Computed values

crystal  symmetry  functional  remark  result
V₃CrAl₅  #44  r2SCAN  doubtful  ν_VRH 0.201; isotropic aggregate V_P 7.046 km/s; transverse acoustic velocity v_T in polycrystalline form 4.311 km/s; elastic-constant Debye temperature T_D 576.9 K
Mg₂Sc₃Hf  #123  HSE06  doubtful  ν_VRH 0.227
ScMg₂Cu₂  #2  r2SCAN  -  ν_VRH 0.323; isotropic aggregate V_P 5.113 km/s; transverse acoustic velocity v_T in polycrystalline form 2.617 km/s; elastic-constant Debye temperature T_D 330.8 K
Mg₈S₆TeSe  #121  PBEsol  -  ν_VRH 0.361; isotropic aggregate V_P 5.427 km/s; transverse acoustic velocity v_T in polycrystalline form 2.528 km/s; elastic-constant Debye temperature T_D 293.3 K
pyrochlore-type indium disilicate  -  r2SCAN  -  ν_VRH 0.316; isotropic aggregate V_P 8.068 km/s; transverse acoustic velocity v_T in polycrystalline form 4.181 km/s; elastic-constant Debye temperature T_D 656.4 K
SnPbTi₂O₆  #107  PBEsol  -  ν_VRH 0.267; isotropic aggregate V_P 4.363 km/s; transverse acoustic velocity v_T in polycrystalline form 2.459 km/s; elastic-constant Debye temperature T_D 346.9 K
Hf₃ZrMn₂GaSb₂  #38  PBEsol  not the ground state  ν_VRH 0.389; isotropic aggregate V_P 3.680 km/s; transverse acoustic velocity v_T in polycrystalline form 1.572 km/s; elastic-constant Debye temperature T_D 195.5 K
Sc₄As₃Se  #221  PBEsol  -  ν_VRH 0.236; isotropic aggregate V_P 5.849 km/s; transverse acoustic velocity v_T in polycrystalline form 3.437 km/s; elastic-constant Debye temperature T_D 419.8 K
CaCu₃Si₄O₁₂  #204  B3LYP  -  ν_VRH 0.223; isotropic aggregate V_P 9.766 km/s; transverse acoustic velocity v_T in polycrystalline form 5.829 km/s; elastic-constant Debye temperature T_D 940.5 K
Be₃HgTe₄  #215  r2SCAN  -  ν_VRH 0.272; isotropic aggregate V_P 3.941 km/s; transverse acoustic velocity v_T in polycrystalline form 2.207 km/s; elastic-constant Debye temperature T_D 248.1 K
Nb₆CoRh  #200  HSE06  -  ν_VRH 0.306; isotropic aggregate V_P 6.200 km/s; transverse acoustic velocity v_T in polycrystalline form 3.278 km/s; elastic-constant Debye temperature T_D 429.5 K
cesium silver iron chloride double perovskite  -  PBEsol  not the ground state  ν_VRH 0.333; isotropic aggregate V_P 3.586 km/s; transverse acoustic velocity v_T in polycrystalline form 1.796 km/s; elastic-constant Debye temperature T_D 203.2 K